Calculated properties

| Formula | Case | Theory | Remark | Result |
|---|---|---|---|---|
| Pb_Mo defect in a free-standing 2H-MoS₂ monolayer | - | dielectric-dependent range-separated hybrid r²SCAN | the same atoms are lower as another defect; such values missed their lab check | transition level above valence band (+1/0) 0.71 eV; transition level below conduction band (+1/0) 2.04 eV; transition level relative to the vacuum level (+1/0) -5.94 eV; transition level above valence band (0/-1) 1.55 eV; transition level below conduction band (0/-1) 1.21 eV; transition level relative to the vacuum level (0/-1) -5.11 eV |
| gas-phase fragmentation SiCl₃(hmds) → SiCl₃ + hmds | hmds: bis(trimethylsilyl)amido | PBE0-D3(BJ)//ωB97X-D3(BJ) | not checked against measurements | bond dissociation energy at 0 K 4.64 eV |
| amorphous mixed oxide of indium, gallium and zinc in the atomic proportions 4:1:1 | Ga atom (bonded to 4 O; 3.91 Å from the defect) at an O vacancy with one H 4.1 Å away (charge -1; as H on metal; the missing O was bonded to 3 In and 1 Ga; the metals nearest to the vacant site are In at 1.6 Å, In at 1.7 Å, In at 2.5 Å, In at 3.3 Å and In at 3.4 Å) | DFT-r2SCAN | such values missed their lab check; a learned potential made the glass; it may ionize in a larger cell; metals trap two of the electrons, and in HSE06 such forms are almost never as stable as charge +1 | quadrupole coupling C_Q of ⁷¹Ga -12.2 MHz; field-gradient asymmetry η 0.75 |
| In₂O₃ in the amorphous state | In atom (bonded to 5 O; 3.89 Å from the defect) at an O vacancy (charge +2; the missing O was bonded to 4 In; nearest metals In at 2.3 Å, In at 2.5 Å, In at 2.5 Å, In at 2.7 Å and In at 3.7 Å) | DFT-r2SCAN | such values missed their lab check, which had only other elements; a learned potential made the glass | quadrupole coupling C_Q of ¹¹⁵In -226 MHz; field-gradient asymmetry η 0.26 |